Calculated properties

MPB, on r2SCAN with the gap of HSE06 gives KCdGeAs2 [P-1] a minimum pitch between two waveguides at 1310 nm of 926 nm. MPB, on r2SCAN with the gap of HSE06 gives In1 Sc1 Te3 [No. 160] a minimum pitch between two waveguides at 1310 nm of 974 nm. MPB, on r2SCAN with the gap of HSE06 predicts that Cu2 In2 Mg1 S5 [No. 8] has a minimum pitch between two waveguides at 1310 nm of 1350 nm.